{"compound": "the reaction PH2* → PH* + H* on Mo/Si-terminated tetragonal MoSi2(110)", "method": "r2SCAN+rVV10//rev-vdW-DF2", "remark": "not checked against measurements", "ΔE of reaction with adsorbates at infinite separation [eV]": -0.36}
{"compound": "AlN", "system": "V_Al–Si_Al, charge +1, spin 3/2, about C1 symmetry, nucleus: Al with 4 N at 1.87 to 1.89 Å, 1.87 Å from the atom with the most spin", "method": "r2SCAN on HSE06 geometries", "remark": "the ground state is unsure; the sign means little, as η is near 1", "quadrupole coupling constant CQ(²⁷Al) [MHz]": -2.71}
{"compound": "CoSi", "space_group": "P213", "system": "I trapped at a vacancy of Si, I next to 7 Co and 6 Si, including the vacancy's formation, I taken from I2 gas, removed Si referred to the pure element", "method": "PBEsol on rescaled r2SCAN geometries", "remark": "not checked against measurements", "heat of solution without zero-point correction [eV]": 5.63, "E_sol incl. r2SCAN ZPE [eV]": 5.66}
{"compound": "clean Mo(110) surface", "system": "C atom (bonded to 3 H and O) of intact adsorbed Hf(MeCp)2Me(OMe), surface coverage 0.65 nm⁻²", "method": "RPBE ΔSCF on r2SCAN+rVV10 geometries", "remark": "not checked against measurements; partly dissociated, with a bond stretched by over 18%; at best metastable, as a reacted form is lower", "core-level C 1s binding-energy shift (relative to C bonded to 3 H and O in gaseous Hf(MeCp)2Me(OMe), after adding the adsorbate-free surface's work function) [eV]": -0.78}
{"compound": "isolated Mn atom on pristine Pnma-NiSi(010) (b < a, c)", "method": "rev-vdW-DF2", "remark": "the same calculation in r2SCAN+rVV10 missed its lab check on metal adatoms; the thin slab distorts; the surface is metastable, as it has a lower form", "Ead, free-atom reference (negative for exothermic adsorption) [eV]": -3.859}
{"compound": "amorphous In-Ga-Zn oxide (In:Ga:Zn = 5:1:6)", "system": "In atom (neighbours O at 2.01, 2.06, 2.11 and 2.16 Å; nearest metal Zn at 2.92 Å; 2.59 Å from the defect) at an O vacancy (charge +2; the missing O was bonded to 2 In and 1 Ga; nearest metals Ga at 1.8 Å, In at 2.4 Å, In at 2.6 Å, Zn at 3.2 Å and In at 3.5 Å)", "method": "LAK on r2SCAN geometries", "remark": "such values missed their lab check, which had only other elements; a learned potential made the glass; the sign means little, as η is near 1", "¹¹⁵In C_Q [MHz]": -342, "EFG asymmetry parameter η": 0.93}
{"compound": "O vacancy near the a-Al₂O₃/monolayer-MoS₂ interface", "system": "a-Al₂O₃ side, 6.3 Å from interface 2, site with 3 Al nearest neighbors", "method": "TASK", "remark": "one site in one model; shallow levels aren't counted; includes a wider rearrangement of the stack; a lower structure may be missing", "stable charge state across the band gap of monolayer MoS₂ [e]": 2}
{"compound": "amorphous In-Ga-Zn-O (In:Ga:Zn = 1:2:1)", "system": "Zn atom (neighbours O at 1.94, 1.97, 2.01 and 2.05 Å; nearest metal In at 2.96 Å; 4.78 Å from the defect) at an O vacancy with two H 2.4 and 2.7 Å away (charge +1; as H2; the missing O was bonded to 1 In, 1 Ga and 1 Zn; the metals nearest to the vacant site are Ga at 2.0 Å, Zn at 2.0 Å, In at 2.9 Å, Ga at 3.1 Å and Ga at 3.2 Å)", "method": "LAK on r2SCAN geometries", "remark": "a learned potential made the glass; this form is never the stable one in HSE06", "s-orbital spin population in the atom's PAW sphere [electrons]": 0.003, "spin-up minus spin-down p occupancy of the atom's PAW sphere [electrons]": 0.003, "d-projected spin population within the atomic PAW sphere [electrons]": 0.001}
{"compound": "Sn solute at the Mo(110)∥BLG coincidence-lattice interface", "system": "one solute in every 1.12 nm², 16:22 surface cells coincident, 6.2° twist, graphene lattice strained by -0.1% and -2.6%", "method": "rev-vdW-DF2", "remark": "the same calculation in r2SCAN missed its lab check; an idealized interface, with no sites tried inside the graphene", "Rice-Wang embrittlement energy per solute atom, signed negative for embrittlers and positive for cohesion enhancers, solute ending up on the Mo fracture surface [eV]": -0.86}
{"compound": "breaking of the Si-N bond by H₂F₃⁻(aq) in SiN_x modeled as the cluster Si(NH₂)(OH)₂-N(SiH₃)₂", "system": "with 3 extra explicit water molecules and 1 M etchant, via an associative route", "method": "ωB97M-V/SMD//B3LYP-D4", "remark": "this method missed its lab check", "IM3 adduct electronic energy (vs. free reactants) [kJ mol⁻¹]": -132.2, "Eel(TS4, Si–N cleavage) − Eel(separated reactants) [kJ mol⁻¹]": -129.3, "product complex (PC) electronic energy relative to infinitely separated reactants [kJ mol⁻¹]": -156.6}
{"compound": "O vacancy with added H and F near the interface of GeO2 on Ge(001)", "system": "z = 0.4 Å into amorphous GeO₂, with z = 0 at interface 1", "method": "HSE06", "remark": "one site in one model", "integrated spin density in charge state +2 [μ_B]": 0.00}
{"compound": "Ni2Si", "space_group": "Pnma", "system": "Co2Si-type structure, axes b < a < c, in tension along [001], other stresses relaxed", "method": "r2SCAN", "volume change at 15% tensile strain [%]": 4.8, "volume change at 17.5% tensile strain [%]": 5.6, "volume change at 18.3% tensile strain [%]": 6.0, "volume change at 18.8% tensile strain [%]": 6.0, "volume change at 19.1% tensile strain [%]": 5.9}
{"compound": "cubic SrTiO₃ (Pm-3m) containing 2.1×10²¹ cm⁻³ substitutional Mo on Ti sites (12.5% site fraction)", "system": "regularly spaced neutral dopants, constrained to the pristine r2SCAN cell, no SO coupling", "method": "HSE06 on r2SCAN geometries", "remark": "not checked against measurements; its carriers are neither clearly free nor bound; the conduction band edge is ill-defined", "shift on doping of the fourth-lowest level into which the conduction band edge splits (majority spin) [eV]": 0.107, "spectral weight of the fourth-lowest level into which the conduction band edge splits (majority spin) [%]": 45}
{"compound": "an O vacancy with added H near the interface of Al2O3 on Ge(001)", "system": "0.4 Å into the amorphous Al2O3 from interface 1, the upper (001) face of Ge against Al2O3", "method": "HISS", "remark": "one site in one model; includes a wider rearrangement of the stack; its rebonding leaves an atom further out short of a bond; the same calculation in HSE06 missed its lab check", "(+1/-1) charge transition level above the Ge VBM [eV]": 0.88}
{"compound": "CH₃OH on Al-terminated NiAl(100)", "method": "rev-vdW-DF2", "d_min(O–Al), adsorbate O to surface Al [Å]": 1.96, "r(C–H) within the adsorbate [Å]": 1.10, "r(C–O) within the adsorbate [Å]": 1.46, "r(O–H) within the adsorbate [Å]": 1.00}
{"compound": "amorphous Ga₂O₃", "system": "H atom (neighbours Ga at 1.59 Å (which has 3 O), Ga at 2.19 Å (4 O); nearest O at 2.46 and 2.58 Å) at an O vacancy holding one H (charge 0; as H on metal; the missing O was bonded to 3 Ga; nearest metals Ga at 1.9 Å, Ga at 2.1 Å, Ga at 2.1 Å, Ga at 3.1 Å and Ga at 3.6 Å)", "method": "r2SCAN", "remark": "a learned potential made the glass; this form is never the stable one in HSE06", "s-orbital spin population in the atom's PAW sphere [electrons]": 0.001}